Calculated properties

Cr2Rh3Zn (space group Pmmm) | r2SCAN | per-atom electron population of the occupied Cr(3d) states: 4.9 | occupied Cr 3d band centre relative to EF: -2.03 eV | per-atom electron population of the occupied Rh(4d) states: 8.4 | occupied Rh 4d band centre relative to EF: -2.70 eV | per-atom electron population of the occupied Zn(3d) states: 10 | occupied Zn 3d band centre relative to EF: -7.21 eV
monoclinic LaAgSi2 (space group No. 11) | r2SCAN | imaginary part of the interband dielectric function at 3 eV: 15 | imaginary part of the interband dielectric function at 5 eV: 7.7